Simulation summary

formula & case & functional & remark & result \\
\hline
amorphous Mo$_2$C & ISPIN = 1 & DFT (r2SCAN) & a learned potential made the glass & average atomic charge of C (Bader partitioning) -1.48 e; average atomic charge of Mo (Bader partitioning) 0.74 e \\
C-doped antipolar orthorhombic Pbca HfO$_2$ with 12.5% of the cation sites occupied by C & relaxed lattice parameters and positions (zero stress), one Hf$_{28}$C$_4$O$_{64}$ SQS, no configurational averaging & r2SCAN+rVV10 & - & mean atomic charge of C from Bader analysis 2.36 e; mean atomic charge of Hf from Bader analysis 2.72 e; mean atomic charge of O from Bader analysis -1.34 e \\